First-principles data

At the N12 level, ZnAu4La (F-43m, No. 216) (in the unit cell of LaPt4Zn) shows an electronic DOS in a window of about ±0.2 eV centered on the Fermi energy of 0.508 states/eV per atom.

According to DFT (r2SCAN), AlAuZr (P63mc, No. 186) (in the unit cell of ZrAuGa) has an electronic DOS in a window of about ±0.2 eV centered on the Fermi energy of 0.266 states/eV per atom, a direction-averaged Drude plasma frequency of 1.985 eV, an unscreened plasma energy in the basal plane of 2.171 eV, a Drude plasma frequency for light polarized along c of 1.549 eV, a directionally averaged resistivity–mean free path product of 42.99 10⁻¹⁶ Ω m² and a (ρλ)_ab of 40.75 10⁻¹⁶ Ω m².

According to hybrid DFT (HSE06), ZrPd2Ga (Fm-3m) has an electronic DOS in a window of about ±0.2 eV centered on the Fermi energy of 0.495 states/eV per atom and an average Fermi velocity of 5.349 10⁵ m/s.

According to DFT (PBEsol), CdPd5 (P4/mmm, No. 123) has an electronic DOS in a window of about ±0.2 eV centered on the Fermi energy of 1.459 states/eV per atom, a Hill-averaged shear modulus G_H of 45.15 GPa, a VRH-averaged elastic modulus E of 124.9 GPa, a single-crystal elastic constant C11 of 241.8 GPa, a single-crystal elastic constant C12 of 116.3 GPa and a single-crystal elastic constant C13 of 171.8 GPa.

At the r2SCAN+SOC level, NiMnTaTi (F-43m, No. 216) (biaxial ε_∥ = -1%, (001) plane) shows an electronic DOS in a window of about ±0.2 eV centered on the Fermi energy of 1.071 states/eV per atom, an average Fermi velocity of 2.774 10⁵ m/s, an energy difference ΔE with respect to the unstrained lattice of 2.096 meV per atom and an avg. in-plane stress (+ = tension) of -2.468 GPa.

According to DFT (r2SCAN), IrRhZnSn (F-43m) has an electronic DOS in a window of about ±0.2 eV centered on the Fermi energy of 0.513 states/eV per atom, an average Fermi velocity of 4.068 10⁵ m/s, a direction-averaged Drude plasma frequency of 4.966 eV and a directionally averaged resistivity–mean free path product of 14.60 10⁻¹⁶ Ω m².

At the hybrid DFT (HSE06) level, VMo3N4 (P-6m2) (+1.2% shear strain between [0001] and [1-100]) shows an electronic DOS in a window of about ±0.2 eV centered on the Fermi energy of 0.285 states/eV per atom.

At the DFT (r2SCAN) level, MoZn2Al (P4/mmm) (+4.5% shear strain between [100] and [001]) shows an electronic DOS in a window of about ±0.2 eV centered on the Fermi energy of 0.553 states/eV per atom, an average Fermi velocity of 3.755 10⁵ m/s, an energy difference ΔE with respect to the unstrained lattice of 9.911 meV per atom and a shear component of the stress tensor of 4.902 GPa.

According to WC, PtTa (P4/mmm, No. 123) has an electronic DOS in a window of about ±0.2 eV centered on the Fermi energy of 0.554 states/eV per atom and an average Fermi velocity of 6.470 10⁵ m/s.

At the r2SCAN+D3(BJ) level, 1T-platinum diselenide (P-3m1, No. 164) (+1.5% strain applied along the [11-20] axis) shows an electronic DOS in a window of about ±0.2 eV centered on the Fermi energy of 0.172 states/eV per atom, an average Fermi velocity of 3.510 10⁵ m/s, an energy difference ΔE with respect to the unstrained lattice of 1.912 meV per atom and an axial stress under uniaxial loading (tensile positive) of 1.893 GPa.

According to vdW-DF3-opt2, Co3PtSi4 (R3) has an electronic DOS in a window of about ±0.2 eV centered on the Fermi energy of 0.429 states/eV per atom.

At the hybrid DFT (HSE06) level, FeCr3Mo2 (R-3m, No. 166) (pressure: 8 GPa) shows an electronic DOS in a window of about ±0.2 eV centered on the Fermi energy of 0.696 states/eV per atom.

At the r2SCAN+rVV10 level, L12 NiPt3 (applied [110]–[001] shear of +6.75%) shows an electronic DOS in a window of about ±0.2 eV centered on the Fermi energy of 1.028 states/eV per atom, an average Fermi velocity of 3.542 10⁵ m/s, a spin polarization near the Fermi level of -30.52 %, a max. atomic spin moment m_s of 1.015 Bohr magnetons and a shear component of the stress tensor of 7.090 GPa.

At the hybrid DFT (HSE06) level, CuLi2 (I4/mmm, No. 139) shows an electronic DOS in a window of about ±0.2 eV centered on the Fermi energy of 0.328 states/eV per atom and an average Fermi velocity of 8.014 10⁵ m/s.

According to BEEF-vdW, Nb3Se2Te4 (P3m1, No. 156) (pressure: 4 GPa) has an electronic DOS in a window of about ±0.2 eV centered on the Fermi energy of 1.050 states/eV per atom.

At the DFT (LDA) level, V2ScMgN (P4/mmm, No. 123) shows an electronic DOS in a window of about ±0.2 eV centered on the Fermi energy of 0.794 states/eV per atom.

At the hybrid DFT (HSE06) level, Au3Ga2 (P-3m1) shows an electronic DOS in a window of about ±0.2 eV centered on the Fermi energy of 0.247 states/eV per atom.

According to DFT (PBEsol), Sc2SbBi (P63/mmc, No. 194) has an electronic DOS in a window of about ±0.2 eV centered on the Fermi energy of 0.239 states/eV per atom.

According to SCAN+rVV10, AlPtLaSi2 (I4mm, No. 107) has an electronic DOS in a window of about ±0.2 eV centered on the Fermi energy of 0.323 states/eV per atom.

At the PBEsol+SOC level, GeRu2O6 (P-31m, No. 162) shows an electronic DOS in a window of about ±0.2 eV centered on the Fermi energy of 0.563 states/eV per atom, a max. atomic spin moment m_s of 0.694 Bohr magnetons and a largest single-atom μ_orb (magnitude) of 0.044 Bohr magnetons.

At the vdW-DF-cx level, CuRuBa2N (P4/mmm, No. 123) shows an electronic DOS in a window of about ±0.2 eV centered on the Fermi energy of 0.393 states/eV per atom.

At the DFT (LDA) level, ordered Ta0.2Nb0.8 (R-3m, No. 166) shows an electronic DOS in a window of about ±0.2 eV centered on the Fermi energy of 1.466 states/eV per atom.

At the MVS level, Ag5Sn (R32) (+2.4% biaxial strain in the (10-10) plane) shows an electronic DOS in a window of about ±0.2 eV centered on the Fermi energy of 0.261 states/eV per atom.

According to vdW-DF3-opt1, TiMoCN (I-4m2) has an electronic DOS in a window of about ±0.2 eV centered on the Fermi energy of 0.573 states/eV per atom.